formula, symmetry, theory, result
Tb₂PdAg, "Fm3̄m, no. 225", r²SCAN, shear modulus G 26 GPa; Young's modulus E 72 GPa
(100)-oriented cubic BaZrO₃ surface, "Pm3̄m, no. 221", the study of adsorption in HSE06+D4 (starting from r2SCAN's structures), F adsorption energy (HSE06+D4) -0.201 eV
ZnTiNb₂O₈, "C2/c, no. 15", HSE, calculated direct gap Eg^dir 4.64 eV; calculated Eg^SOC 4.58 eV; D_calc 5.37 g cm⁻³; energy above the convex hull of competing phases 11 meV/atom
SrGaAsO, "P6₃mc, no. 186", "r2SCAN, averaged at 300 K, over all directions", mean hole effective mass mh* 0.55 m_e